First-principles data

PBEsol predicts that Rh4Ni (Immm) has a calculated E_gap of 0.00 eV.
r2SCAN gives SnY₂Se (R3̄m) an atomic volume of 27.4 Å³ per atom.
PBEsol gives ordered LaCo₂BSi₀.₅Ge₀.₅ (Amm2) an atomic volume of 14.6 Å³ per atom.
PBEsol predicts that orthorhombic ZnCu₂SiS₄ (+2.25% uniaxial strain along [001], other dimensions held) (remark: without LO-TO splitting) has a highest phonon wavenumber at q = 0 (without LO–TO splitting) of 500 cm⁻¹.
PET-OMAD-S (machine-learned potential) gives ZrRh2Pd (P4/mmm) a lowest optical-branch frequency at the BZ center (negative for an imaginary mode) of 153.8 cm⁻¹.
PBE0-1/3 predicts that HfSSe (P3m1) has a calculated E_gap of 2.16 eV.
PET-OMat-S (machine-learned potential) predicts that GaAlSb2 (Pmn21) has a compression modulus of 46 GPa.
PBEsol gives WMoO4 (Imm2) a near-Fermi-level density of states (DOS, window half-width ≈ 0.2 eV) of 0.467 states/eV per atom.
HSE06 predicts that Zn2GeSiN4 (I-42m) has a formation energy of -0.49 eV/atom.
PET-MAD-S 1.6 (machine-learned potential) gives Sc₃Y₂N₅ (C2/m) a formation energy of -2.08 eV/atom.
N12 predicts that La₃K₃S₃TeSe₂ (Cm) has an atomic volume of 31.0 Å³ per atom.
r2SCAN gives InB3N4 (P-4m2) an atomic volume of 7.8 Å³ per atom.
HSE06 gives TiS (P6̄m2) a lowest optical-branch frequency at the BZ center (negative for an imaginary mode) of 340.0 cm⁻¹.
rev-vdW-DF2+SOC predicts that GaCuMn (P6₃/mmc) has a near-Fermi-level density of states (DOS, window half-width ≈ 0.2 eV) of 0.582 states/eV per atom, a maximum atom-resolved spin moment of 2.805 μ_B and a largest orbital moment magnitude on any atom of 0.007 μ_B.
r2SCAN gives BaSrMg4In2Ga2 (Amm2) an atomic volume of 26.9 Å³ per atom.
HSE06 predicts that Al₂YB₂N₅ (Imm2) has an atomic volume of 9.4 Å³ per atom.